At the HSE06 on r²SCAN geometries level, an O atom (bonded to 1 In and 2 Ga at 1.81 to 2.15 Å) in amorphous InGaZnO4 of low density (5.24 g/cm³) (defect-free, quenched sample 8) (remark: such values missed their lab check; a learned potential made the glass) shows a C_Q(¹⁷O) of 4.40 MHz.